{"compound": "RbKLiAlH6", "space_group": "R-3m", "method": "DFT-r2SCAN", "G-modulus [GPa]": 21, "tensile modulus [GPa]": 51}
{"compound": "monoclinic Cr5ZnN2", "space_group": "C2/m, No. 12", "method": "DFT-r2SCAN", "G-modulus [GPa]": 90, "tensile modulus [GPa]": 220}
{"compound": "triclinic Fe9(OH)27·5H2O", "space_group": "P1, No. 1", "method": "r2SCAN+U+rVV10", "G-modulus [GPa]": 42, "tensile modulus [GPa]": 106}
{"compound": "rhombohedral ordered Hf0.5Ti0.5C", "space_group": "R-3m, No. 166", "method": "DFT-r2SCAN", "G-modulus [GPa]": 189, "tensile modulus [GPa]": 453}
{"compound": "Mn3PdF8", "space_group": "R-3", "method": "r2SCAN+U", "G-modulus [GPa]": 38, "tensile modulus [GPa]": 102}
{"compound": "trigonal Nb2V4O9", "space_group": "P31, No. 144", "method": "DFT-r2SCAN", "G-modulus [GPa]": 86, "tensile modulus [GPa]": 223}
{"compound": "tetragonal Li2CuFeO4", "space_group": "I-4m2, No. 119", "method": "r2SCAN+U", "G-modulus [GPa]": 93, "tensile modulus [GPa]": 230}
{"compound": "tetragonal Ba3In2F12", "space_group": "P4/mbm, No. 127", "method": "DFT-r2SCAN", "G-modulus [GPa]": 27, "tensile modulus [GPa]": 72}
{"compound": "hexagonal Mo2Be17", "space_group": "P63/mmc, No. 194", "method": "DFT-r2SCAN", "G-modulus [GPa]": 163, "tensile modulus [GPa]": 359}
{"compound": "SrC2", "space_group": "P2", "method": "DFT-PBEsol", "G-modulus [GPa]": 21, "tensile modulus [GPa]": 57}
{"compound": "baddeleyite-type TiO2", "space_group": "P21/c, No. 14", "method": "DFT-r2SCAN", "G-modulus [GPa]": 99, "tensile modulus [GPa]": 251, "lab value": "TiO2 (rutile, P42/mnm): shear modulus 109.48 GPa (single crystal, 298 K, Hill average from single-crystal constants, Brillouin scattering), Young's modulus 293 GPa (isotropic average)"}
{"compound": "monoclinic Mo2O5", "space_group": "C2/m, No. 12", "method": "r2SCAN+U", "G-modulus [GPa]": 16, "tensile modulus [GPa]": 38}